## amorphous SiO₂ with 4.1 OH/nm², band of the O-H stretch of weakly hydrogen-bonded OH bonded to Si (2 modes per cell) at the reacting site before the step O-H* + O-MoOCl3* → (O)2MoOCl2* + HCl (earlier: MoOCl4 binds at O-H and loses Cl as HCl), cell area 1.5 nm²
r²SCAN+rVV10 results
remark: such values missed their lab check in r2SCAN+rVV10; one small patch, and a learned potential made the glass
harmonic wave number of the lowest-energy mode in the band: 3736 cm^-1
maximum harmonic wavenumber among the band's modes: 3746 cm^-1

## Mo(110) with no preadsorbed species, band of the symmetric C-H stretch of CH3 bonded to C (2 modes per cell) at the reacting site after the step SiH3(NiPr2) → SiH3* + NiPr2*, cell area 1.1 nm²
r²SCAN+rVV10 results
remark: such values missed their lab check in r2SCAN+rVV10; the product may have lower forms
harmonic wave number of the lowest-energy mode in the band: 3016 cm^-1
maximum harmonic wavenumber among the band's modes: 3022 cm^-1

## (0001)-oriented α-Al₂O₃ with a hydroxylated surface (15.3 bridging OH sites/nm²), band of the Mo-Cl stretch of Cl bonded to Mo (3 modes per cell) at the reacting site after the step O-H* + MoCl5 → O-MoCl4* + HCl, cell area 1.4 nm²
r²SCAN+rVV10 results
remark: such values missed their lab check in r2SCAN+rVV10; the product may have lower forms; less sure, as it couples to atoms that were held
harmonic wave number of the lowest-energy mode in the band: 348 cm^-1
maximum harmonic wavenumber among the band's modes: 384 cm^-1

## hydroxylated monoclinic HfO2(-111), with 2.3 terminal OH and 2.3 bridging OH per nm², band of the symmetric Ga-C stretch of CH2 bonded to C and Ga (2 modes per cell) at the reacting site after the step O-H* + GaEt3 → O-GaEt2* + C2H6, 1.3 nm² cell
r²SCAN+rVV10 results
remark: such values missed their lab check in r2SCAN+rVV10; the product may have lower forms; less sure, as it couples to atoms that were held
harmonic wave number of the lowest-energy mode in the band: 498 cm^-1
maximum harmonic wavenumber among the band's modes: 513 cm^-1
harmonic vibrational wavenumber for light polarised along the surface normal: 498 cm^-1
harmonic IR band position for light polarized parallel to the surface: 504 cm^-1